Simulation summary

| compound | space group | case | theory | result |
|---|---|---|---|---|
| Ti4CN3 | P4/mmm, No. 123 | neutral carbon antisite on the nitrogen site (C_N) (site 2 of 2), periodic cell with 32 atoms | PBE | density of states within about 0.4 eV of the Fermi energy 0.355 states/eV per atom |
| RuRhAl2 | P4/mmm, No. 123 | substitutional manganese impurity at the ruthenium site (Mn_Ru), 12.5% Mn doping | PBEsol | density of states within about 0.4 eV of the Fermi energy 0.337 states/eV per atom; spin polarization near the Fermi level -8.00 %; total spin moment per cell 3.364 μB; maximum local spin moment 2.826 μB |
| Pd4Pt2Ge3 | Amm2 | - | LDA | density of states within about 0.4 eV of the Fermi energy 0.240 states/eV per atom |
| Hf5N5O2 | C2/m, No. 12 | - | r²SCAN | density of states within about 0.4 eV of the Fermi energy 0.097 states/eV per atom |